{"compound": "MoBe3Cd4Sn8P16", "space_group": "I-4", "method": "r2SCAN", "crystal density [g cm⁻³]": 4.55, "E_compound − E_competing phases [meV/atom]": 100, "E_coh [eV per atom]": 3.33}
{"compound": "rhombohedral ScInTe3", "space_group": "R3m", "method": "r²SCAN+rVV10", "crystal density [g cm⁻³]": 5.46, "E_compound − E_competing phases [meV/atom]": 12, "E_coh [eV per atom]": 3.79}
{"compound": "tetragonal Sc2ZnGe2", "space_group": "P4/mbm", "method": "r2SCAN", "crystal density [g cm⁻³]": 5.51, "E_compound − E_competing phases [meV/atom]": 19, "E_coh [eV per atom]": 4.16, "D(E_F) [per eV per atom]": 0.33}
{"compound": "cubic iron ditelluride (FeTe2)", "space_group": "Pa-3", "method": "r2SCAN", "crystal density [g cm⁻³]": 6.97, "E_compound − E_competing phases [meV/atom]": 47, "E_coh [eV per atom]": 3.11, "D(E_F) [per eV per atom]": 0.46, "experiment": "FeTe2 (Pnnm): cohesive energy 3.02 eV per atom (atomization enthalpy at 298 K, from formation enthalpy); FeTe2 (frohbergite, Pnnm): density 8.094 g/cm³ (X-ray)"}
{"compound": "orthorhombic BaSrZnP2", "space_group": "Cmc21", "method": "r²SCAN+rVV10", "crystal density [g cm⁻³]": 4.18, "E_compound − E_competing phases [meV/atom]": 34, "E_coh [eV per atom]": 3.68}
{"compound": "orthorhombic magnesium tin nitride (MgSnN2)", "space_group": "Pna21", "method": "r²SCAN+rVV10", "crystal density [g cm⁻³]": 5.13, "E_compound − E_competing phases [meV/atom]": -141, "E_coh [eV per atom]": 4.28}
{"compound": "MoSi", "space_group": "P213", "method": "r2SCAN", "crystal density [g cm⁻³]": 7.19, "E_compound − E_competing phases [meV/atom]": 107, "E_coh [eV per atom]": 5.47, "D(E_F) [per eV per atom]": 0.61}
{"compound": "tetragonal Rb2TcI4Br2", "space_group": "I4/mmm", "method": "r²SCAN+rVV10", "crystal density [g cm⁻³]": 4.68, "E_compound − E_competing phases [meV/atom]": 7, "E_coh [eV per atom]": 2.95}